Computed values

Zn2VWO6 (P2_1/c) by r2SCAN+U => antiferromagnetic transition temperature 116 K, mean-field critical temperature 169 K, Θ_CW 51 K, bandwidth of the spin-wave dispersion 117 meV, maximum magnon velocity 11 km s⁻¹
RbEr2Cu3Se5 (Cmcm) by HSE06 hybrid DFT (remark: 4f levels left out) => calculated band gap E_g 2.04 eV
C9H17NO4 (P21) by r2SCAN+rVV10 => average C Bader charge 0.34 e, average H Bader charge 0.17 e, average O Bader charge -1.20 e, average N Bader charge -1.11 e
Er2Ru3Si5 (Ibam) by r2SCAN meta-GGA => Re ε_r at 633 nm wavelength 8.4, imaginary part of the dielectric function at 633 nm 15
Cu2CdGeTe2S2 (C2) by r2SCAN with spin–orbit coupling => spin-orbit split-off energy 0.20 eV, spin-orbit-induced spin splitting in the valence band 26 meV, coefficient α of the SOC-induced valence-band spin splitting 1.1 eV Å, spin-orbit-induced spin splitting in the conduction band 22 meV, spin-splitting parameter α of the conduction band 0.97 eV Å
SrCr2O7 (P4_2/nmc) by HSE06 hybrid DFT => calculated band gap E_g 3.92 eV
SbPF6 (Pm), antimony-121 Mössbauer spectra by r2SCAN+rVV10 => chemical isomer shift of antimony with respect to InSb -5.91 mm/s, Sb quadrupole coupling constant 18.20 mm/s, electric field gradient V_zz at Sb -41.5 ×10²¹ V/m², (V_xx − V_yy)/V_zz at the Sb site 0.34
C10H11ClN2OS (P-1) by r2SCAN+rVV10 shifted to the HSE06 gap => static refractive index n(0) 1.77, electronic contribution to the dielectric constant 3.13, refractive index n (λ = 589 nm) 1.81, Δn(λ → ∞) 0.172, double refraction for 589 nm light 0.189, Abbe no. 24
MgAuGa (F-43m) by r2SCAN meta-GGA => average interband dielectric loss factor ε″ over the 800–2500 nm band 26
CsK2CoO2 (I4/mmm) by r2SCAN meta-GGA => electric field gradient V_zz at Cs -6.17 ×10²¹ V/m², (V_xx − V_yy)/V_zz at the Cs site 0.00, magnitude of e²qQ/h at the Cs site 0.512 MHz, maximum cesium nuclear quadrupole resonance (NQR) frequency 0.110 MHz, electric field gradient V_zz at K 4.21 ×10²¹ V/m², (V_xx − V_yy)/V_zz at the K site 0.00
MgRuCuGa (Pmmm) by r2SCAN meta-GGA => magnitude of e²qQ/h at the Ru site 16.1 MHz, maximum ruthenium nuclear quadrupole resonance (NQR) frequency 4.40 MHz, electric field gradient V_zz at Cu 5.17 ×10²¹ V/m², (V_xx − V_yy)/V_zz at the Cu site 0.26, magnitude of e²qQ/h at the Cu site 27.5 MHz, maximum copper nuclear quadrupole resonance (NQR) frequency 13.9 MHz
C17H16ClN3O2 (P-1) by r2SCAN+rVV10 => closest C–Cl contact distance 1.74 angstrom